DFT results

* wurtzite GaN with Zn on 8.33% of the cation sites and Si on 8.33% of the cation sites, (0001) film at 0% biaxial strain, one quasi-random Ga40Zn4Si4N48 cell, uniform polarization reversal through the layered hexagonal structure: r2SCAN+rVV10 (remark: this method missed its lab check; real films switch at far lower fields) intrinsic coercive field from the path's steepest slope (forward) 45.0 MV/cm, intrinsic coercive field from the path's steepest slope (backward) 44.6 MV/cm
* polar o-ZrO2 co-doped on the cation sublattice with Sr (3.12%) and Ta (6.25%), zero stress, one Zr29Ta2SrO64 SQS supercell, coherent switching, oxygen moving across the cation planes, Pbcm pathway: PBEsol (remark: the same calculation in r2SCAN+rVV10 missed its lab check; real films switch at far lower fields) intrinsic coercive field from the path's steepest slope (forward) 15.2 MV/cm, intrinsic coercive field from the path's steepest slope (backward) 15.6 MV/cm
* Pca2₁ HfO2 with 12.5% Ti on the cation sites, Hf28Ti4O64 SQS (one configuration), (001) film strained biaxially by 0%, collective polarization reversal with role reversal of polar and spacer layers: r²SCAN (remark: the same calculation in r2SCAN+rVV10 missed its lab check; real films switch at far lower fields) intrinsic coercive field from the path's steepest slope (forward) 20.7 MV/cm, intrinsic coercive field from the path's steepest slope (backward) 20.8 MV/cm
* lanthanum-doped ZrO2 in the polar Pca2_1 phase, La on 6.25% of cation sites with compensating V_O on 1.56% of O sites, +1% biaxially strained (111) film, disorder represented by a single Zr30La2O63 SQS, concerted polarization flip via Pbcm as the oxygens pass between cations from one side of their plane to the other: r2SCAN+rVV10 (remark: this method missed its lab check; real films switch at far lower fields) intrinsic coercive field from the path's steepest slope (forward) 15.5 MV/cm, intrinsic coercive field from the path's steepest slope (backward) 14.1 MV/cm
* Pca2₁ Hf0.5Zr0.5O2:N (3.12% anion-site substitution, 1.56% of O sites vacant for charge compensation), (111) film with εxx = εyy = 0% in the film plane, one Hf16Zr16O61N2 SQS supercell, all polar units switched together via the tetragonal phase: r²SCAN (remark: the same calculation in r2SCAN+rVV10 missed its lab check; real films switch at far lower fields) intrinsic coercive field from the path's steepest slope (forward) 12.7 MV/cm, intrinsic coercive field from the path's steepest slope (backward) 9.9 MV/cm
* wz-Al0.75Sc0.25N:Zn,Zr with 8.33% Zn and 8.33% Zr as percentages of all cation sites, unstressed, one Al28Sc12Zr4Zn4N48 SQS, uniform polarity inversion across the flat-layer hexagonal state: LDA (remark: the same calculation in r2SCAN+rVV10 missed its lab check; real films switch at far lower fields) intrinsic coercive field from the path's steepest slope (forward) 7.4 MV/cm, intrinsic coercive field from the path's steepest slope (backward) 7.1 MV/cm
* polar o-ZrO2 co-doped on the cation sublattice with Sr (6.25%) and Ta (12.5%), σ = 0, one Zr26Ta4Sr2O64 SQS supercell, coherent polarization reversal with polar/spacer layer exchange: r²SCAN (remark: the same calculation in r2SCAN+rVV10 missed its lab check; another path to the same state is lower; real films switch at far lower fields) intrinsic coercive field from the path's steepest slope (forward) 5.3 MV/cm, intrinsic coercive field from the path's steepest slope (backward) 6.2 MV/cm
* polar orthorhombic (Pca21) ZrO2 with Sc on 12.5% of the cation sites and compensating vacancies on 3.12% of the O sites, (001) film at +2% biaxial strain, one quasi-random Zr28Sc4O62 cell, uniform polarization reversal through the tetragonal structure: r2SCAN+rVV10 (remark: this method missed its lab check; the polar phase is strongly distorted; probably an upper bound; the tetragonal structure is distorted; real films switch at far lower fields) intrinsic coercive field from the path's steepest slope (forward) 5.7 MV/cm, intrinsic coercive field from the path's steepest slope (backward) 4.2 MV/cm
* Pca2₁ Hf0.5Zr0.5O2:C (1.56% anion-site substitution, 1.56% of O sites vacant for charge compensation), no applied stress, one quasirandom Hf16Zr16CO62 supercell, single-domain homogeneous reversal by way of the T phase (P4_2/nmc): r²SCAN (remark: the same calculation in r2SCAN+rVV10 missed its lab check; real films switch at far lower fields) intrinsic coercive field from the path's steepest slope (forward) 10.3 MV/cm, intrinsic coercive field from the path's steepest slope (backward) 8.6 MV/cm
* polar Pca2₁ orthorhombic ZrO2, film orientation (101), biaxial strain 0%, switching mode uniform, path via Pbcm with O through the cation planes: r2SCAN+rVV10 (remark: this method missed its lab check; real films switch at far lower fields) intrinsic coercive field from the path's steepest slope (forward) 14.1 MV/cm, intrinsic coercive field from the path's steepest slope (backward) 14.1 MV/cm
* wurtzite-phase Zn0.67Mg0.33O in which selenium occupies 8.33% of the anion positions, unstressed, one Zn32Mg16O44Se4 SQS, uniform polarity inversion across the flat-layer hexagonal state: r²SCAN (remark: the same calculation in r2SCAN+rVV10 missed its lab check; real films switch at far lower fields) intrinsic coercive field from the path's steepest slope (forward) 22.4 MV/cm, intrinsic coercive field from the path's steepest slope (backward) 19.7 MV/cm
* polar o-ZrO2 co-doped on the cation sublattice with Sr (3.12%) and W (3.12%), no applied stress, one quasirandom Zr30SrWO64 supercell, single-domain homogeneous reversal by way of the T phase (P4_2/nmc): LDA (remark: the same calculation in r2SCAN+rVV10 missed its lab check; real films switch at far lower fields) intrinsic coercive field from the path's steepest slope (forward) 8.9 MV/cm, intrinsic coercive field from the path's steepest slope (backward) 9.6 MV/cm
* wz-Al0.75Sc0.25N:Zn,Ti with 8.33% Zn and 8.33% Ti as percentages of all cation sites, unstressed, one Al28Sc12Ti4Zn4N48 SQS, uniform polarity inversion across the flat-layer hexagonal state: r²SCAN (remark: the same calculation in r2SCAN+rVV10 missed its lab check; real films switch at far lower fields) intrinsic coercive field from the path's steepest slope (forward) 13.1 MV/cm, intrinsic coercive field from the path's steepest slope (backward) 12.2 MV/cm
* polar o-ZrO2 co-doped on the cation sublattice with Sc (12.5%) and Mo (6.25%), zero stress, one Zr26Sc4Mo2O64 SQS supercell, coherent switching, oxygen moving across the cation planes, Pbcm pathway: r2SCAN+rVV10 (remark: this method missed its lab check; real films switch at far lower fields) intrinsic coercive field from the path's steepest slope (forward) 14.7 MV/cm, intrinsic coercive field from the path's steepest slope (backward) 14.7 MV/cm
* strontium-doped Hf0.5Zr0.5O2 in the polar Pca2_1 phase, Sr on 3.12% of cation sites with compensating V_O on 1.56% of O sites, Zr16Hf15SrO63 SQS (one configuration), (001) film strained biaxially by -1%, collective polarization reversal with role reversal of polar and spacer layers: LDA (remark: the same calculation in r2SCAN+rVV10 missed its lab check; real films switch at far lower fields) intrinsic coercive field from the path's steepest slope (forward) 10.4 MV/cm, intrinsic coercive field from the path's steepest slope (backward) 9.3 MV/cm
* polar orthorhombic (Pca21) HfO2 with Mg on 6.25% of the cation sites and compensating vacancies on 3.12% of the O sites, (001) film at -2% biaxial strain, one quasi-random Hf30Mg2O62 cell, uniform polarization reversal with the polar and spacer layers swapping roles: r2SCAN+rVV10 (remark: this method missed its lab check; real films switch at far lower fields) intrinsic coercive field from the path's steepest slope (forward) 12.8 MV/cm, intrinsic coercive field from the path's steepest slope (backward) 7.1 MV/cm
* yttrium-doped wurtzite Al0.67Sc0.33N (16.7% of cation sites), (0001) film with εxx = εyy = +2% in the film plane, one Al24Sc16Y8N48 SQS supercell, all dipoles reversed together via the layered hexagonal structure: PBEsol (remark: the same calculation in r2SCAN+rVV10 missed its lab check; real films switch at far lower fields) intrinsic coercive field from the path's steepest slope (forward) 8.6 MV/cm, intrinsic coercive field from the path's steepest slope (backward) 8.7 MV/cm
* polar o-ZrO2 co-doped on the cation sublattice with La (6.25%) and Ta (6.25%), Zr28La2Ta2O64 SQS (one configuration), (001) film strained biaxially by 0%, collective polarization reversal with role reversal of polar and spacer layers: r²SCAN (remark: the same calculation in r2SCAN+rVV10 missed its lab check; real films switch at far lower fields) intrinsic coercive field from the path's steepest slope (forward) 6.8 MV/cm, intrinsic coercive field from the path's steepest slope (backward) 7.4 MV/cm
* polar orthorhombic (Pca21) Hf0.5Zr0.5O2 with La on 3.12% of the cation sites and H on 1.56% of the anion sites, stress-free, one quasi-random Zr16Hf15LaO63H cell, uniform polarization reversal with oxygen crossing the cation planes, through Pbcm: LDA (remark: the same calculation in r2SCAN+rVV10 missed its lab check; real films switch at far lower fields) intrinsic coercive field from the path's steepest slope (forward) 17.3 MV/cm, intrinsic coercive field from the path's steepest slope (backward) 17.3 MV/cm
* wz-AlN:B,Gd with 4.17% B and 4.17% Gd as percentages of all cation sites, unstressed, one Al44B2Gd2N48 SQS, uniform polarity inversion across the flat-layer hexagonal state: LDA (remark: the same calculation in r2SCAN+rVV10 missed its lab check; real films switch at far lower fields) intrinsic coercive field from the path's steepest slope (forward) 29.7 MV/cm, intrinsic coercive field from the path's steepest slope (backward) 30.7 MV/cm
* wz-GaN:Li,Si with 2.08% Li and 4.17% Si as percentages of all cation sites, unstressed, one Ga45Si2LiN48 SQS, uniform polarity inversion across the flat-layer hexagonal state: r2SCAN+rVV10 (remark: this method missed its lab check; real films switch at far lower fields) intrinsic coercive field from the path's steepest slope (forward) 40.7 MV/cm, intrinsic coercive field from the path's steepest slope (backward) 40.8 MV/cm
* polar o-Hf0.5Zr0.5O2 co-doped on the cation sublattice with La (6.25%) and W (3.12%), σ = 0, one Zr15Hf14La2WO64 SQS supercell, coherent polarization reversal with polar/spacer layer exchange: r2SCAN+rVV10 (remark: this method missed its lab check; real films switch at far lower fields) intrinsic coercive field from the path's steepest slope (forward) 8.6 MV/cm, intrinsic coercive field from the path's steepest slope (backward) 9.1 MV/cm
* polar orthorhombic (Pca21) Hf0.5Zr0.5O2 with Mg on 6.25% of the cation sites and compensating vacancies on 3.12% of the O sites, (111) film at -2% biaxial strain, one quasi-random Hf15Zr15Mg2O62 cell, uniform polarization reversal through the tetragonal structure: LDA (remark: the same calculation in r2SCAN+rVV10 missed its lab check; the tetragonal structure is distorted; real films switch at far lower fields) intrinsic coercive field from the path's steepest slope (forward) 8.5 MV/cm, intrinsic coercive field from the path's steepest slope (backward) 7.0 MV/cm
* Pca2₁ Hf0.5Zr0.5O2 with 12.5% Ce on the cation sites, (111) film with εxx = εyy = -2% in the film plane, one Hf14Zr14Ce4O64 SQS supercell, all polar units switched together via the tetragonal phase: r²SCAN (remark: the same calculation in r2SCAN+rVV10 missed its lab check; real films switch at far lower fields) intrinsic coercive field from the path's steepest slope (forward) 6.3 MV/cm, intrinsic coercive field from the path's steepest slope (backward) 7.1 MV/cm
* polar orthorhombic (Pca21) HfO2 with Sc on 6.25% of the cation sites and compensating vacancies on 1.56% of the O sites, (001) film at -2% biaxial strain, one quasi-random Hf30Sc2O63 cell, uniform polarization reversal with oxygen crossing the cation planes, through Pbcm: PBEsol (remark: the same calculation in r2SCAN+rVV10 missed its lab check; real films switch at far lower fields) intrinsic coercive field from the path's steepest slope (forward) 21.1 MV/cm, intrinsic coercive field from the path's steepest slope (backward) 22.5 MV/cm
* cadmium-doped wurtzite ZnO (8.33% of cation sites), (0001) film with εxx = εyy = -2% in the film plane, one Zn44Cd4O48 SQS supercell, all dipoles reversed together via the layered hexagonal structure: PBEsol (remark: the same calculation in r2SCAN+rVV10 missed its lab check; real films switch at far lower fields) intrinsic coercive field from the path's steepest slope (forward) 39.2 MV/cm, intrinsic coercive field from the path's steepest slope (backward) 39.0 MV/cm
* polar orthorhombic Hf0.5Zr0.5O2 whose cation sites are 3.12% Al and 3.12% Gd, with 1.56% of the O sites vacant to compensate, σ = 0, one Hf15Zr15AlGdO63 SQS supercell, coherent polarization reversal with polar/spacer layer exchange: r²SCAN (remark: the same calculation in r2SCAN+rVV10 missed its lab check; another path to the same state is lower; real films switch at far lower fields) intrinsic coercive field from the path's steepest slope (forward) 12.7 MV/cm, intrinsic coercive field from the path's steepest slope (backward) 7.6 MV/cm
* wz-AlN:Ca,Zr with 8.33% Ca and 8.33% Zr as percentages of all cation sites, (0001) film with εxx = εyy = -2% in the film plane, one Al40Ca4Zr4N48 SQS supercell, all dipoles reversed together via the layered hexagonal structure: LDA (remark: the same calculation in r2SCAN+rVV10 missed its lab check; real films switch at far lower fields) intrinsic coercive field from the path's steepest slope (forward) 38.3 MV/cm, intrinsic coercive field from the path's steepest slope (backward) 36.6 MV/cm
* wurtzite Al0.75Sc0.25N with Mg on 4.17% of the cation sites and Hf on 4.17% of the cation sites, stress-free, one quasi-random Al32Sc12Hf2Mg2N48 cell, uniform polarization reversal through the layered hexagonal structure: PBEsol (remark: the same calculation in r2SCAN+rVV10 missed its lab check; real films switch at far lower fields) intrinsic coercive field from the path's steepest slope (forward) 9.6 MV/cm, intrinsic coercive field from the path's steepest slope (backward) 8.6 MV/cm
* polar orthorhombic (Pca21) HfO2 with Al on 3.12% of the cation sites, Y on 3.12% of the cation sites and compensating vacancies on 1.56% of the O sites, stress-free, one quasi-random Hf30AlYO63 cell, uniform polarization reversal through the tetragonal structure: r²SCAN (remark: the same calculation in r2SCAN+rVV10 missed its lab check; the tetragonal structure is distorted; real films switch at far lower fields) intrinsic coercive field from the path's steepest slope (forward) 18.3 MV/cm, intrinsic coercive field from the path's steepest slope (backward) 13.3 MV/cm
* O-deficient orthorhombic Pca2_1 ZrO2 with uncompensated vacancies on 3.12% of the O sites, (111) film, 0% biaxial strain, Zr32O62 supercell, uniform switching with O crossing the cation planes via Pbcm: r²SCAN (remark: the same calculation in r2SCAN+rVV10 missed its lab check; real films switch at far lower fields) intrinsic coercive field from the path's steepest slope (forward) 13.9 MV/cm, intrinsic coercive field from the path's steepest slope (backward) 13.8 MV/cm
* polar o-Hf0.5Zr0.5O2 co-doped on the cation sublattice with Sr (6.25%) and W (6.25%), zero stress, one Hf14Zr14Sr2W2O64 SQS supercell, coherent switching, oxygen moving across the cation planes, Pbcm pathway: r²SCAN (remark: the same calculation in r2SCAN+rVV10 missed its lab check; real films switch at far lower fields) intrinsic coercive field from the path's steepest slope (forward) 17.1 MV/cm, intrinsic coercive field from the path's steepest slope (backward) 16.0 MV/cm